DFT-LDA run on (11-20) rhombohedral PdNi3 surface [R-3m], 6.4 Å film finished: electronic density of states near the Fermi level (within about 0.2 eV) = 1.807 states/eV per atom, electron spin polarization in an energy window around E_F = -75.90 %, max. atomic spin moment m_s = 0.809 μ_B
r²SCAN run on tetragonal Ta4WRu3 [I4/mmm], Nb_Ta center, 1 in 16 finished: unit-cell edge length a = 4.496 angstrom, lattice parameter c = 12.64 angstrom, average bond length at the dopant site (8 nearest neighbors) = 2.761 angstrom, per-atom volume change ΔV/V_0 = 0.027 %
DFT-LDA run on Mo10Si5P [C2], neutral Mo vacancy (6-fold site), 32-atom cell, from the pure elements (remark: doubtful: it includes the strain energy of another functional's geometry) finished: defect formation energy = 1.49 eV
HSE run on monoclinic ScIn2Al2N5 [Cm], Vac_Al^{×} center (site 2 of 2), 30-atom cell, from the pure elements (remark: doubtful: it includes the strain energy of another functional's geometry) finished: defect formation energy = 8.27 eV
HSE run on wadsleyite (Mg2SiO4) [Imma], Pt substituting for Si, 1 in 8 finished: energy of substitution = 10.87 eV
DFT-LDA run on hexagonal Y2SnN [P6_3/mmc] (remark: doubtful: it includes the strain energy of another functional's geometry) finished: E_f = -1.44 eV per atom
r²SCAN run on Mg2YIn3 [Cmmm], (100) surface, 6.8 Å film finished: work function φ = 3.68 eV
r²SCAN run on tetragonal Ba2ScPd4Sn3 [P-4m2], Pd_Sn^{×} center (5-fold site), 30-atom cell finished: electronic density of states near the Fermi level (within about 0.4 eV) = 0.630 states/eV per atom
GGA-PBEsol run on tetragonal MoRh4Pt4 [I4/mmm] finished: mean atomic volume = 14.3 Å^3/atom
GGA-PBEsol run on Ca5Zn4Ge, (110) film, about 10 Å thick (on the ordered crystal's own axes), with Sr for the outermost Ca finished: work function φ = 2.77 eV
mBEEF run on V4ZnGeC2 [P-6m2], B substituting for C, 1 in 8 (remark: doubtful: it includes the strain energy of another functional's geometry) finished: energy of substitution = 0.73 eV
r²SCAN run on orthorhombic AgCdHgAlS4 [Ama2] finished: effective mass of electrons = 0.19 m0
r²SCAN run on wurtzite-stannite MgCu2SiSe4, Mn_Cu center, 1 in 8 finished: net spin magnetisation per cell = 4.074 μ_B, max. atomic spin moment m_s = 4.056 μ_B
GGA-PBEsol run on Sr2Ir2Si [C2/c] finished: electronic density of states near the Fermi level (within about 0.2 eV) = 0.359 states/eV per atom
GGA-PBEsol run on tetragonal AcZn2PN4 [I-42m], Vac_Zn^{×} center, 32-atom cell (remark: doubtful: the moment doesn't fit the electron count, so bands are partly filled on this k-mesh) finished: net spin magnetisation per cell = 0.785 μ_B, max. atomic spin moment m_s = 0.043 μ_B
GGA-PBEsol run on FeIr2Ni8 [C2/m] finished: lowest optical-branch frequency at the BZ center (negative for an imaginary mode) = 120.5 1/cm
optB88-vdW run on tetragonal ordered In2.5Ga0.5S4 [I-4] finished: electronic density of states near the Fermi level (within about 0.4 eV) = 0.245 states/eV per atom
r²SCAN run on orthorhombic ordered Hg0.2Zn0.8Te [Imm2] finished: mean atomic volume = 29.8 Å^3/atom
DFT-LDA run on CoIn2, (101) film, about 8 Å thick finished: work function φ = 4.58 eV
GGA-PBEsol run on LaY4Al2, (11-20) film, about 8 Å thick (on the ordered crystal's own axes), with Ga for the outermost Al finished: mean NN distance = 3.022 angstrom, vertical height h between the lowest and highest atoms = 5.603 angstrom, nearest-neighbor distance between a substituted site and the rest of the film = 2.943 angstrom
GGA-PBEsol run on trigonal PtAg [P-3m1] finished: electronic density of states near the Fermi level (within about 0.2 eV) = 0.693 states/eV per atom, average v_F = 5.205 10⁵ m/s
r²SCAN run on orthorhombic CoPdZrSi2 [F222] finished: electronic density of states near the Fermi level (within about 0.4 eV) = 0.597 states/eV per atom, VRH shear modulus G = 90.48 GPa, E_Hill = 233.4 GPa, enthalpy of mixing ΔH_mix from the I4/mmm end members Co2ZrSi2 and Pd2ZrSi2 = 72.55 meV per atom, Poisson's ratio (Voigt–Reuss–Hill average) = 0.290, longitudinal sound velocity v_l (polycrystalline) = 6.534 km s⁻¹
HSE12s run on triclinic Hf3Zr3CN3 [P1], Hf_Zr^{×} center (next to 2 C and 4 N), 30-atom cell finished: electronic density of states near the Fermi level (within about 0.4 eV) = 0.423 states/eV per atom
PBEsol+DMFT run on cubic TiCo7 [Fm-3m], Vac_Ti^{×} center, 32-atom cell finished: largest screened d-shell local moment in the paramagnetic phase = 0.747 μ_B, max. instantaneous d moment = 1.622 μ_B
r²SCAN run on (110) cubic ZrRuCoGa surface [F-43m], 6.5 Å film finished: theoretical energy gap = 0.00 eV
r²SCAN run on tetragonal V4Pt5Pd [P4/mmm], Ir_Pt center (site 3 of 3), 20% Ir finished: unit-cell edge length a = 2.710 angstrom, lattice parameter c = 19.33 angstrom, average bond length at the dopant site (12 nearest neighbors) = 2.670 angstrom, per-atom volume change ΔV/V_0 = -0.418 %
r²SCAN run on rhombohedral ZrTi2VN4 [R-3m] finished: electronic density of states near the Fermi level (within about 0.2 eV) = 0.468 states/eV per atom
SCAN+rVV10 run on tistarite (Ti2O3), Ir_Ti center, 1 in 16 (remark: doubtful: it includes the strain energy of another functional's geometry) finished: energy of substitution = 7.50 eV
r²SCAN run on rhombohedral ZnSe [R3m], Ag_Zn center (site 1 of 3), 1 in 12 finished: energy of substitution = 2.16 eV
HSE run on NaCNS [Pnma], (110) surface, 9.6 Å film finished: theoretical smallest valence-to-conduction band gap at the same k-point = 4.446 eV
r²SCAN run on LaZr2Ga2 [I4/mmm], (100) surface, 4.3 Å film finished: mean NN distance = 2.686 angstrom, height difference between the highest and lowest nuclei in the film = 2.201 angstrom, min. internuclear distance = 2.481 angstrom
r²SCAN+SOC run on (110) monoclinic CsSnSb surface [C2/m], 8.4 Å film finished: CBM depth below vacuum = 3.13 eV